Calculated properties

crystal	space group	case	functional	result
Sr₂Ag₃In₆ intermetallic	P6̄2m, hexagonal	-	r2SCAN	lattice parameter a 8.510 Å; c lattice constant 4.621 Å; density 6.806 g/cm^3; ⟨dNN⟩ 2.890 Å; minimum nearest-neighbour distance 2.741 Å
Fe2NiGa	I4/mmm	(100) surface, 5.2 Å film	LDA	electron work function 4.5 eV
ZrCr₅MoP₄ (zirconium chromium molybdenum phosphide)	Amm2, orthorhombic	-	PBEsol	average distance d_avg from Mo to the 4 nearest atoms 2.435 Å
Ti6CN2	P42/mnm	(001) surface, 9.1 Å film	HSE06	electronic DOS in a window of about ±0.2 eV centered on the Fermi energy 0.489 states/eV per atom
Ta₇Mo intermetallic	-	thin (100)-oriented layer, approx. thickness: 9 Å, orientation: {110} (parent cubic basis), substitution: Mn for outermost Mo	PBEsol	electron work function 4.7 eV
Hf3TiNbN5	R3m	neutral Nb vacancy, 40-atom cell	r2SCAN	average outward displacement of the defect's nearest neighbors 0.032 Å; maximum displacement of a host atom from its unrelaxed position 0.101 Å
SrCuInSeS₂	Cmc2₁, orthorhombic	-	PET-OMat-S (machine-learned potential)	bulk modulus K 44 GPa
La2PdCuGe2	P-6m2	Si substituting for Ge (next to 3 Pd), 25% Si	HSE06	electronic DOS in a window of about ±0.4 eV centered on the Fermi energy 0.410 states/eV per atom
TiCo	Cmcm	(001) surface, 6.0 Å film	r2SCAN	surface energy 2.5 J/m2
Cu₃VSe₄ (copper vanadium selenide)	P4̄3m, cubic	Ni on the Cu site (Ni_Cu), 1 of 12 replaced	LDA	calculated largest energy gap near the Fermi level 0.624 eV; calculated energy separation between the highest filled and lowest empty states 0.000 eV
Li₂TiTeO₆	R3, rhombohedral	-	PBEsol	heat of formation -2.0 eV/atom
ordered Ba₄Si₀.₅Ge₀.₅Br₄	P1̄, triclinic	-	PET-OMAD-S (machine-learned potential)	polycrystalline shear wave velocity 1.252 km/s; ΘD (elastic) 119.1 K